The band of the torsion of CH3 bonded to C (mixed with the Hf-N stretch of N bonded to two C and Hf; one mode per cell) at the reacting site before the step (O)2Hf(NEtMe)2* + H2O → (O)2Hf(NEtMe)(OH)* + HNEtMe (earlier: Hf(NEtMe)4 binds at O-H and loses NEtMe as HNEtMe, then the grafted group loses NEtMe as HNEtMe to another O-H) on amorphous SiO2 with 4.1 OH per nm² (1.5 nm² cell) was studied in DFT-PBEsol (remark: not checked against measurements; one small patch, and a learned potential made the glass; less sure, as it couples to atoms that were held), where its infrared intensity (per cell, field normal to the surface) equals 0.4 km/mol.

Within r2SCAN+rVV10, the band of the Si-H stretch of SiH bonded to three Si (one mode per cell) at the reacting site before the step Cl* + H* → HCl(g) (at two top atoms that face each other across a trough (Ge-Cl and Ge-H)) on otherwise H-saturated Si(110) surface (1.3 nm² cell) (remark: not checked against measurements) is found to have an infrared intensity (per cell, field normal to the surface) of 5.2 km/mol.